* CaF2 in Fm-3m, nearest-neighbor v_F–v_F pair, charge 0: DFT (r2SCAN) (remark: such values missed their lab check, which had only other elements) initial-state chemical shift of the Ca 2p binding energy with respect to the defect-free host, averaged over 2 atoms located 2.0 Å from the center of the defect -0.29 eV, initial-state chemical shift of the F 1s binding energy with respect to the defect-free host, averaged over 7 atoms located 3.0 Å from the center of the defect 0.03 eV, initial-state F 1s core-level binding energy shift relative to the pristine crystal for an atom 3.1 Å from the defect center 0.02 eV, initial-state chemical shift of the Ca 2p binding energy with respect to the defect-free host, averaged over 4 atoms located 3.3 Å from the center of the defect 0.03 eV, initial-state chemical shift of the F 1s binding energy with respect to the defect-free host, averaged over 2 atoms located 4.0 Å from the center of the defect 0.11 eV, initial-state chemical shift of the F 1s binding energy with respect to the defect-free host, averaged over 4 atoms located 4.1 Å from the center of the defect 0.05 eV